Computed values

zinc-blende GaAs [F-43m], interstitial W, charge +3, spin 3/2, about Td symmetry, nucleus: W with 4 Ga at 2.69 to 2.70 Å and 6 As at 2.80 to 2.81 Å, part of the defect and with the most spin by PBEsol on HSE06 geometries (remark: transition-metal guests' couplings missed their lab check; much of the isotropic part may be the PAW potential's error; the PAW potential made test molecules' isotropic parts too large; the orbital term is left out, and may be large; the isotropic part lacks core polarization) => isotropic ¹⁸³W hyperfine coupling a -34.0 MHz